{"compound": "GeSi7", "space_group": "R3m", "system": "-1.5% uniaxial strain along [0001]", "method": "PET-OMat-S (machine-learned potential)", "volume [Å³/atom]": 20.6}
{"compound": "Ti7C2N5", "space_group": "C2/m", "system": "C2/m order with 48% unlike pairs", "method": "r²SCAN", "remark": "doubtful: it includes the strain energy of another functional's geometry", "ΔH_f [eV per atom]": -1.74}
{"compound": "CrN", "space_group": "P6_3/mmc", "system": "on the lattice of MoN", "lab value": "unstrained CrN (orthorhombic, Pnma): ordered moment = 2.4 μB (for Cr)", "method": "GGA-PBE", "density of electronic states g(E) within roughly 0.2 eV on either side of the Fermi level [states/eV per atom]": 0.912, "spin polarization near the Fermi level [%]": 24.11, "highest spin magnetic moment among all atomic sites [Bohr magnetons]": 0.714}
{"compound": "B2 HfCo", "lab value": "a = 3.165 Å (primitive cubic, powder, mechanically alloyed)", "method": "GGA-PBE", "calculated density [g cm⁻³]": 12.48, "mean NN distance [Å]": 2.738, "lattice constant a [Å]": 3.162, "mean bond length between the Hf site and its 8 nearest neighbours [Å]": 2.738}
{"compound": "PtS2", "space_group": "P-3m1", "system": "+3% uniaxial strain along [1-100], other dimensions held", "method": "GFN1-xTB (tight binding)", "E(ε) − E(0) [meV/atom]": -52.07, "uniaxial tensile stress (negative in compression) [GPa]": 0.988}
{"compound": "Ni2Ge", "space_group": "P63/mmc", "system": "+2% biaxial strain in the (0001) plane, other dimensions held", "method": "WC", "density of electronic states g(E) within roughly 0.2 eV on either side of the Fermi level [states/eV per atom]": 0.641, "E(ε) − E(0) [meV/atom]": 12.94, "average in-plane stress (tensile positive) [GPa]": 8.620}
{"compound": "MgAs2O6", "space_group": "P42/mnm", "method": "PBE0@PBE", "calculated min. direct gap [eV]": 3.187}
{"compound": "RuPb2TaO6", "space_group": "Fm-3m", "method": "GGA-PBE", "min. optical phonon freq. at Γ (imag. as negative) [cm-1]": -106.8}